CoAg6Al [P4/mmm]; EAM (force field); GH 38.16 GPa; aggregate Young's modulus Y (VRH) 102.8 GPa; maximum zone-centre vibrational frequency of the computational cell 249.9 cm^-1; polycrystalline Poisson's ratio ν (Hill average) 0.347; speed of sound (longitudinal, polycrystalline) 4.171 km s⁻¹; transverse acoustic velocity vT in polycrystalline form 2.017 km s⁻¹
AlNi₄Zr₅ [P4/m, tetragonal]; EAM (force field); GH 33.59 GPa; aggregate Young's modulus Y (VRH) 92.01 GPa; stiffness matrix element C11 152.5 GPa; stiffness matrix element C12 82.17 GPa; stiffness matrix element C13 115.5 GPa; stiffness matrix element C33 131.3 GPa
LuAsO₃ [R3m, rhombohedral]; MACE-MPA-0 (machine-learned potential); GH 28.77 GPa; aggregate Young's modulus Y (VRH) 76.92 GPa; stiffness matrix element C11 160.9 GPa; stiffness matrix element C12 91.99 GPa; stiffness matrix element C13 52.23 GPa; stiffness matrix element C33 74.73 GPa
FeHfGe [P6₃/mmc, hexagonal]; MACE-MPA-0 (machine-learned potential); GH 40.34 GPa; aggregate Young's modulus Y (VRH) 109.6 GPa; stiffness matrix element C11 224.0 GPa; stiffness matrix element C12 147.4 GPa; stiffness matrix element C13 81.91 GPa; stiffness matrix element C33 148.2 GPa
MnRu3Ga4 [P4/mmm]; PET-OMat-S (machine-learned potential); GH 63.48 GPa; aggregate Young's modulus Y (VRH) 166.5 GPa; stiffness matrix element C11 213.0 GPa; stiffness matrix element C12 98.50 GPa; stiffness matrix element C13 121.3 GPa; stiffness matrix element C33 220.6 GPa
CuZrN2 [P3m1]; PET-MAD-S 1.6 (machine-learned potential); GH 70.15 GPa; aggregate Young's modulus Y (VRH) 188.8 GPa; stiffness matrix element C11 345.3 GPa; stiffness matrix element C12 139.2 GPa; stiffness matrix element C13 124.7 GPa; stiffness matrix element C33 370.6 GPa
perovskite MgGeO3 [Pnma]; MACE-MPA-0 (machine-learned potential); GH 112.3 GPa; aggregate Young's modulus Y (VRH) 281.1 GPa; polycrystalline Poisson's ratio ν (Hill average) 0.252; speed of sound (longitudinal, polycrystalline) 8.185 km s⁻¹; transverse acoustic velocity vT in polycrystalline form 4.713 km s⁻¹; Debye temperature ΘD from the average sound velocity 735.1 K [expt.: MgGeO3 (ilmenite structure, R-3): longitudinal speed of sound 7.97 km/s (polycrystal), transverse speed of sound 4.21 km/s (polycrystal)]
MoTiSiC₃ [P3m1, trigonal]; PET-OMat-S (machine-learned potential); GH 60.40 GPa; aggregate Young's modulus Y (VRH) 163.5 GPa; stiffness matrix element C11 280.5 GPa; stiffness matrix element C12 120.7 GPa; stiffness matrix element C13 139.5 GPa; stiffness matrix element C33 322.4 GPa